First-principles data

## Cs4PbGe3 (space group P-43n)
HSE06 results
theoretical direct band gap: 1.79 eV
theoretical energy gap including spin-orbit interaction: 1.65 eV

## TcTi3O (space group P4/nmm)
PBEsol results
average volume per atom: 12.8 A^3/atom

## Sn2Ir (space group Fm-3m)
r2SCAN results
incompressibility: 129 GPa

## Pd2NiTi (space group P4/mmm)
r2SCAN results
root mean square Fermi velocity: 3.77 10⁵ m/s
plasma frequency along the a axis: 2.66 eV
b-axis plasma energy ħω_p: 2.66 eV
c-axis plasma energy ħω_p: 2.59 eV

## Y3CaC6 (space group R3c)
r2SCAN results
average volume per atom: 14.4 A^3/atom

## Ru3BaO6(001) slab (space group Cmcm)
r2SCAN results
E_vac − E_VBM: 1.13 eV

## La2PbO5 (space group Pnma)
r2SCAN results
crystallographic density D_x: 6.87 g/cc
energy relative to competing phases: 36 meV/atom
cohesive energy of the solid: 5.83 eV atom⁻¹

## GaZn2Cu (space group Fm-3m)
r2SCAN results
average volume per atom: 14.1 A^3/atom

## Al9Sb7Te3(010) slab (space group Cm)
r2SCAN+rVV10 results
surface energy γ: 0.62 J m-2

## Sn2In4ZnCdAs8 (space group P-42m)
HSE06+D3 results
average volume per atom: 26.5 A^3/atom

## In3AgTe5 (space group R3)
r2SCAN+rVV10 results
average volume per atom: 34.3 A^3/atom

## Cs2PbGe (space group I41cd)
r2SCAN results
theoretical band-gap energy: 0.92 eV

## chalcopyrite copper aluminum selenide
r2SCAN+rVV10 results
formation enthalpy: -0.74 eV atom⁻¹

## MgSeO4 (magnesium selenate) (space group Cmcm)
r2SCAN results
electron effective mass in the lightest direction: 0.41 m0
effective electron mass m_n* in the direction of largest mass: 0.63 m0
vertical energy gap from the conduction band edge to the next band up: 1.46 eV
smallest splitting between the lowest and next conduction bands near the conduction band minimum: 1.33 eV
abs(E_c↑ − E_c↓): 0.00 eV
m_h* along the lightest direction: 1.19 m0

## Hf4Y2NaC2N5 (space group R-3m), temperature: 300
HSE06 results
largest principal value of the lattice thermal conductivity tensor at room temperature (HSE06, phonon BTE): 20.39 W/m-K
Tr(κ_L)/3 of the isotope-pure crystal at room temperature from the phonon Boltzmann equation with HSE06: 14.90 W/m-K
proportion of heat-carrying phonon scattering due to 4-phonon interactions at room temperature (Peierls-Boltzmann equation, HSE06 hybrid functional): 8.3 %
phonon mean-free-path at a normalised accumulated thermal conductivity of 0.5 at room temperature (Peierls–Boltzmann equation, HSE06): 26.4 nm
lattice thermal conductivity along the a axis at room temperature from the Boltzmann transport equation with HSE06: 20.39 W/m-K
κ_lat along the b axis at room temperature from the phonon Boltzmann equation in HSE06: 20.39 W/m-K

## WCrO4 (space group C2/m)
r2SCAN results
crystallographic density D_x: 7.95 g/cc
energy relative to competing phases: -23 meV/atom
cohesive energy of the solid: 6.15 eV atom⁻¹

## Sc15Os5C19 (space group P2/m)
r2SCAN+rVV10 results
net magnetization: 0.00 μB per atom

## TiHfMg2O6 (space group R3)
r2SCAN with the gap of HSE06, with independent particles results
largest principal value of the long-wavelength refractive index n_∞: 2.01
single-oscillator energy E_0: 9.3 eV

## CoBa2B6O12 (space group R-3)
r2SCAN+U results
crystallographic density D_x: 4.07 g/cc
energy relative to competing phases: 2 meV/atom

## VO2F (vanadium dioxide fluoride) (space group Pmm2)
r2SCAN+U results
static dielectric constant ε_0: 78.1

## GaZn2Cu2 (space group P-3m1)
r2SCAN results
average volume per atom: 14.3 A^3/atom

## hexagonal gallium mononitride
a model fitted to full electron-phonon transport (PBEsol, on bands fitted to HSE06's, with spin-orbit coupling) results
p-type PF_max (averaged over directions, model fitted to full electron-phonon matrix elements): 29 μW/(cm K²)

## Sn2CaO5 (space group Cmcm)
r2SCAN results
crystallographic density D_x: 5.20 g/cc
energy relative to competing phases: 96 meV/atom
cohesive energy of the solid: 4.99 eV atom⁻¹

## NaNbO3 (sodium metaniobate) (space group R-3)
r2SCANh results
static dielectric constant ε_0: 14.9
experimental value: NaNbO3 (perovskite, Pbcm): static permittivity = 350